DFT results

GGA-PBE gives CrPI (R3m) (remark: doubtful: it includes the strain energy of another functional's geometry) a formation energy per atom of 0.09 eV per atom.
PW91 gives Pd2Si (P-62m) (remark: doubtful: it includes the strain energy of another functional's geometry) a formation energy per atom of -0.65 eV per atom. Experimentally, Pd2Si (P-62m) has a formation enthalpy of -240.2 kJ/mol.
LDA predicts that a sheet of In2GaTe4 (P3m1) (1 layer) has a formation energy per atom of -0.16 eV per atom.
PET-OMAD-S (machine-learned potential) predicts that ordered Pt2Si0.25Ge0.75 (P4/mmm) has a formation energy per atom of -0.49 eV per atom.
SevenNet-0+D3(BJ) (machine-learned potential) gives an atomically thin sheet of TiSn2S3Se3 (R3) (1L nanosheet) a formation energy per atom of -0.66 eV per atom.
GGA-PBE gives AuAg (R-3m) a formation energy per atom of -0.05 eV per atom. Experiment gives Ag0.5Au0.5 (alloy, Fm-3m) a formation enthalpy of -0.95 kcal/mol, or -0.0412 eV/atom (solid solution).
r²SCAN gives Al3In2BN6 (P1) (remark: doubtful: it includes the strain energy of another functional's geometry) a formation energy per atom of -0.92 eV per atom.
r²SCAN+D3(BJ) predicts that TiSnS2Se2 (Cm) has a formation energy per atom of -0.90 eV per atom.
GGA-PBE predicts that PdNiSi2 (P21) (remark: doubtful: it includes the strain energy of another functional's geometry) has a formation energy per atom of -0.28 eV per atom.
optB88-vdW gives collapsed tetragonal CaFe2As2 (I4/mmm) (remark: doubtful: it includes the strain energy of another functional's geometry) a formation energy per atom of -0.57 eV per atom.
PET-MAD-S 1.6 (machine-learned potential) predicts that Cs2K2Ag2SbBi (Pm) has a formation energy per atom of -0.45 eV per atom.
MACE-MPA-0 (machine-learned potential) predicts that Ta2O5 (Cmmm) has a formation energy per atom of -3.04 eV per atom. Experimentally, Ta2O5 (phase not stated) has a formation enthalpy of -486 kcal/mol, or -3.011 eV/atom (298 K).